Calculated properties

compound, symmetry, case, functional, surface energy [J/m²]
GeSi7C8, "P-4m2, tetragonal", (100) surface plane, r²SCAN, 3.11
TlV3O8, "P2_1/m, monoclinic", (011) surface plane, r²SCAN, 0.36
Ti3Nb2C3N2, "P6_3mc, hexagonal", (10-17) surface plane, r²SCAN, 2.41
CdZn3Se4, Pmn21, (110) surface, r2SCAN+rVV10, 0.48
MgZrIrGa, "P-3, trigonal", (11-21) surface plane, r²SCAN, 1.39
pyrochlore Y2Ti2O7, -, (110) surface plane, r²SCAN, 1.30
NiGa2, "Fm-3m, cubic", "(110) surface plane, nonmagnetic calculation", PBEsol, 1.37
Ru5Si3, "Pbam, orthorhombic", (110) surface plane, r²SCAN, 2.34
Co6NiCuB4, "Pm, monoclinic", (101) surface plane, r²SCAN, 2.67
SrLaAlSiO6, "F-43m, cubic", (210) surface plane, r²SCAN, 1.67
Na3BiSb2Se6, "P-1, triclinic", (-111) surface plane, r²SCAN, 0.28
MgZr2N3, "Immm, orthorhombic", (150) surface plane, r²SCAN, 1.75
Sc5Ge3, P63/mcm, (10-12) surface, r²SCAN, 1.36
Mg2Sn2As3P, "C2, monoclinic", (11-1) surface plane, r2SCAN+rVV10, 0.80
Ta3C2S, "R3m, rhombohedral", (0001) surface plane, r²SCAN, 0.90
TaMo3O8, P1, (10-2) surface, r²SCAN, 1.52
Ag2CdSiTe4, "Pmn2_1, orthorhombic", (120) surface plane, r²SCAN, 0.20
BaNi2Ge2, "I4/mmm, tetragonal", "(103) surface plane, nonmagnetic calculation", r²SCAN, 0.75
TlNbI3Br2Cl, "P1, triclinic", (210) surface plane, r2SCAN+rVV10, 0.18
Zr5Cu4, I4/mmm, (101) surface, r²SCAN, 1.95
CuAl3SiAs4Se, "P1, triclinic", (01-2) surface plane, r²SCAN, 0.73
Pb3Te2Se, "P-3m1, trigonal", (01-13) surface plane, r2SCAN+rVV10, 0.39
BaHg2Te3, P-62m, (10-10) surface, r2SCAN+rVV10, 0.21
MgGa6Al5Nb3O24, "Cm, monoclinic", (010) surface plane, r²SCAN, 1.40